BaVF4 (barium vanadium fluoride) [Cmcm, orthorhombic] by r2SCAN+U → hole effective mass along the c axis 11 m0
ScFeRuP2 [I-4m2] by r2SCAN → principal EFG component V_zz at the Sc site -1.99 ×10²¹ V/m², EFG asymmetry parameter η at the Sc site 0.00, unsigned quadrupole coupling constant (QCC) of Sc 10.6 MHz, highest NQR transition frequency for Sc 2.26 MHz, principal EFG component V_zz at the Fe site -1.27 ×10²¹ V/m², EFG asymmetry parameter η at the Fe site 0.00